MACE-MPA-0 (machine-learned potential) gives ordered In₀.₅Ga₀.₅AlSe₃ (R3, #146) an elastic constant C44 of 13.54 GPa, a Poisson's ratio (Hill average) of 0.366, a longitudinal speed of sound in a polycrystal of 3.971 km/s, a transverse speed of sound in a polycrystal of 1.825 km/s and an elastic Debye temperature of 216.5 K. DFT (PBEsol) gives HfCoVSi₂ (I4̄m2, #119) a lattice constant a of 3.706 Å, a lattice constant c of 10.29 Å, a density of 8.096 g/cm³ and a mean distance to the nearest neighbour of 2.425 Å. DFT (r2SCAN) gives PbMgS₂ (R3m, #160) a calculated smallest direct gap of 1.613 eV. DFT (PBEsol) predicts that CdZn2S2Se (I-4m2) (-1% uniaxial strain along [100]) has a volume of 22 Å³/atom.